Simulation summary

## Li2BaMo2O8 (C2/c)
r2SCAN results
V/N: 16.5 Å^3/atom

## tetragonal Hf6Fe16Ga7 (I4/mmm)
r2SCAN results
V/N: 14.4 Å^3/atom